Computed values

Ge3 Hf1 N8 Si2 (Pm) by PET-MAD-S 1.6 (machine-learned potential) -> mean atomic volume 12.3 Å³ per atom
Rb4 Se4 Zr1 (P-43m) by PBEsol -> mean atomic volume 36.9 Å³ per atom
Bi1 K1 O6 Ru2 (Imm2), -3% strain applied along the [001] axis by r2SCAN -> D(E) averaged from about 0.2 eV below to about 0.2 eV above E_F 0.273 states/eV per atom, spin polarization near E_F -98.99 %, highest spin moment of any atom 1.396 μB, elastic strain energy 5.872 meV atom⁻¹, stress along the uniaxial loading direction (positive for tension) -5.062 GPa
Hf1 O8 Ti1 Zr2 (P-4m2) by PBE -> electron band mass 1.29 m0
Ga1 O3 Sc1 (Pm-3m) by r2SCAN -> calculated band gap 1.71 eV
ordered Sn0.75Si0.25 (P-4m2) by PET-OMAD-S (machine-learned potential) -> compression modulus 47 GPa
Br1 P1 Zn2, nanosheet, uniaxial strain ε_xx = -1.5%, x ∥ shortest lattice vector by PET-OMAD-S (machine-learned potential) -> elastic strain energy 1.251 meV atom⁻¹, σ_2D (uniaxial, tensile positive) -0.774 N/m
NbW2ReS8 (Pmm2), +0.8% uniaxial strain along [001] by rev-vdW-DF2 -> electron band mass 0.67 m0
Al6 Ga1 P7 (Cm) by MACE-MPA-0+D3(BJ) (machine-learned potential) -> compression modulus 99 GPa
V1 Zn3 (Pm-3m), (001) in-plane biaxial strain of -1.5% by PBE -> D(E) averaged from about 0.2 eV below to about 0.2 eV above E_F 0.495 states/eV per atom, Fermi velocity averaged over the Fermi surface 3.576 10⁵ m/s, elastic strain energy 3.670 meV atom⁻¹, mean in-plane normal stress in the tension-positive convention -3.014 GPa
Ga2Al3As4Sb (R3m) by PBE -> formation energy per atom -0.36 eV/atom
B2 Co1 Pt1 (I-4m2), (001) in-plane biaxial strain of +1.5% by RPBE -> mean atomic volume 9.7 Å³ per atom
HfZrMo2O8 (C222) by r2SCAN -> magnetization M 0.33 μB per atom
Ge2 Pb1 Si1 (P-4m2) by rVV10 (remark: doubtful: it includes the strain energy of another functional's geometry) -> formation energy per atom 0.25 eV/atom
Pb2SbNbO6 (Amm2), +0.8% biaxial strain in the (001) plane by PBEsol -> directional harmonic mean hole mass ⟨1/m_h*⟩⁻¹ 0.940 m0, elastic strain energy 1.134 meV atom⁻¹, mean in-plane normal stress in the tension-positive convention 1.741 GPa
ordered Ge0.7Si0.3 (R3m) by HSE06 -> calculated min. direct gap 1.095 eV